L-SbOF was studied in r²SCAN+rVV10, where its formation energy equals -1.94 eV/atom.
B2 Mg1 O4 (Pbcn, no. 60) was studied in DFT-HSE06, where its formation energy equals -2.59 eV/atom.
Au1 N3 Na2 (I4/mmm, no. 139) was studied in DFT-r2SCAN, where its formation energy equals -0.14 eV/atom.
C1 N2 Pb2 S1 (C2/m, no. 12) was studied in r²SCAN+rVV10, where its formation energy equals -0.17 eV/atom.